When the gas-phase reaction MgCpI → MgCp + I is calculated with PBE0-D3(BJ), the Mg-I distance to the leaving ligand in the reactant is 2.549 Å, the total Wiberg-Mayer bond order to the leaving ligand is 0.54, the relaxed force constant of the bond that breaks is 133 N/m, the Bader charge on the leaving ligand in the reactant is -0.82 e and the electronic dissociation energy to unrelaxed fragments is 372 kJ/mol.
We ran PBEsol (partly with r2SCAN force constants) + T-matrix and Boltzmann transport on F_C in 4H-CSi (space group P63mc, #186) (4H polytype, hexagonal C site, charge state +1, F relaxed off-center, free-carrier scattering neglected, defect concentration 1×10²⁰ cm⁻³) (remark: the same calculation in r2SCAN missed its lab check on dopants that give free carriers; the defect's scattering is probably a little low; from a small supercell, whose images affect the defect strongly; rough, as an atom is too loosely held to be harmonic) and found that its lattice thermal conductivity at 300 K (perpendicular to c) is 142 W/(m K) and its lattice thermal conductivity at 300 K (along c) is 124 W/(m K).
We ran HSE06 on r2SCAN geometries on an In atom (bonded to 6 O; 3.58 Å from the defect) at an O vacancy holding one H (charge -1; as H on metal; the missing O was bonded to 1 In, 1 Ga and 1 Zn; nearest metals Zn at 1.6 Å, In at 2.0 Å, Ga at 2.5 Å, Zn at 3.1 Å and Zn at 3.5 Å) in a-InGaZnO4 model prepared by cooling at 270 K/ps (remark: such values missed their lab check, which had only other elements; a learned potential made the glass; it may ionize in a larger cell; metals trap two of the electrons, and in HSE06 such forms are almost never as stable as charge +1; includes a lasting rearrangement of the glass) and found that its quadrupole coupling C_Q of ¹¹⁵In is 327 MHz.
When the etch step (*N)2(*NH)SiF + HF(g) → (*N)2SiF2···*NH2 (HF adding across the Si-N back bond (to *NH)) on β-Si3N4(0001) with a mixed termination of 6.0 OH nm⁻² and 6.0 NH nm⁻² (in-plane cell area of 1.50 nm²) is calculated with HSE06-D3(BJ)//r2SCAN+rVV10 (remark: r2SCAN+rVV10 missed its lab check on barriers; the surface is metastable, as it has a lower form), the activation barrier (from the adsorbed state) is 1.24 eV, the transition-state energy (relative to the separated reactants) is 0.85 eV and the reverse barrier is 0.44 eV.
When a pair of neutral As and Rb atoms in vacuum (lowest state found, referenced to the free atoms) is calculated with scalar-relativistic MP2 (remark: not checked against measurements), the interaction energy (1.5 Å apart) is 21.82 eV, the interaction energy (1.6 Å apart) is 14.90 eV, the interaction energy (1.8 Å apart) is 7.110 eV, the interaction energy (2 Å apart) is 3.525 eV, the interaction energy (2.2 Å apart) is 1.846 eV and the interaction energy (2.4 Å apart) is 0.635 eV.
When an adlayer of RuCp on Al-terminated RuAl(100) (A = 1.61 nm²) is calculated with r2SCAN+rVV10//rev-vdW-DF2 (remark: not checked against measurements; a forced packing, past saturation; the program warned about an electronic state), the mean formation energy per adsorbate (5.6 per nm², against Ru(s), CH4(g) and H2(g)) is 7.46 eV.
When Al2BaSi2 (space group Cmcm, #63) (r²SCAN meta-GGA geometry, axes labelled b, c, a from longest to shortest) is calculated with r²SCAN, the product ρλ of resistivity and mean free path (constant mean free path, along a) is 44.8 ×10⁻¹⁶ Ω m², the product ρλ of resistivity and mean free path (constant mean free path, along b) is 54.8 ×10⁻¹⁶ Ω m², the product ρλ of resistivity and mean free path (constant mean free path, along c) is 77.0 ×10⁻¹⁶ Ω m² and the product ρλ of resistivity and mean free path (constant mean free path, from the conductivity's mean over directions) is 56.0 ×10⁻¹⁶ Ω m².
We ran detailed balance with unit sticking on RPBE//rev-vdW-DF2 on MoCl3 adsorbed on Mo(111) (remark: the same calculation in rev-vdW-DF2 missed its lab check on binding energies; some starts fell apart, so it may be short-lived) and found that its log10 of the desorption rate constant in s⁻¹ (200 °C) is -40.9, its log10 of the desorption rate constant in s⁻¹ (300 °C) is -30.6 and its log10 of the desorption rate constant in s⁻¹ (400 °C) is -23.4.
When Fe_i in Si (charge 0, spin 1, about Td symmetry, nucleus: Fe with 10 Si at 2.39 to 2.74 Å, part of the defect and with the most spin) is calculated with r2SCAN on HSE06 geometries (remark: transition-metal guests' couplings missed their lab check; the orbital term is left out, and may be large), the isotropic ⁵⁷Fe hyperfine coupling a is -13.3 MHz and the axial ⁵⁷Fe hyperfine coupling b (A∥ = a + 2b) is 0.00 MHz.
We ran r2SCAN+rVV10//rev-vdW-DF2 on an adlayer of tmeda on Co/Si-terminated CoSi2(110) (1.62 nm² cell, tmeda: tetramethylethylenediamine) (remark: not checked against measurements) and found that its mean adsorption energy per adsorbate (negative if bound) (0.6 per nm²) is -1.71 eV, its mean adsorption energy per adsorbate (negative if bound) (1.2 per nm²) is -1.57 eV, its mean adsorption energy per adsorbate (negative if bound) (1.9 per nm²) is -1.27 eV and its mean adsorption energy per adsorbate (negative if bound) (2.5 per nm²) is -1.13 eV.
When the gas-phase reaction Se(NEt2)2 + H2O → Se(NEt2)(OH) + HNEt2 is calculated with transition-state theory on PBE0-D3(BJ) (remark: not checked against measurements; the barrier from the reactants' complex may be much higher), the log10 of the rate per molecule in s⁻¹ under 100 Pa of the co-reactant (200 °C) is -10.3, the log10 of the rate per molecule in s⁻¹ under 100 Pa of the co-reactant (300 °C) is -8.2 and the log10 of the rate per molecule in s⁻¹ under 100 Pa of the co-reactant (400 °C) is -6.6.
When calcium-doped ZrO2 in the polar Pca2_1 phase, Ca on 9.38% of cation sites with compensating V_O on 4.69% of O sites (cell and ions relaxed to zero stress, single Zr29Ca3O61 SQS cell, single-domain state, 1 along the long axis, 3 along P measured from the fluorite phase) is calculated with r2SCAN+rVV10 (remark: not checked against measurements; the polar phase is strongly distorted), the elastic constant C11 is 320 GPa, the elastic constant C22 is 358 GPa, the elastic constant C33 is 364 GPa, the elastic constant C23 is 126 GPa, the elastic constant C13 is 105 GPa and the elastic constant C12 is 124 GPa.